Simulation summary

formula & case & functional & remark & net magnetic moment (spin only) in charge state 0 [μB] & shortest Si···Si separation across the vacancy, charge state 0 [Å] \\
\hline
O vacancy near the interface of nitrided SiO2 on 4H-SiC(11-20) & distance to interface 1 = 4.6 Å, in a-SiO$_2$, Si coordination number 2 & HSE06 & one site in one model & 0.00 & 2.41 \\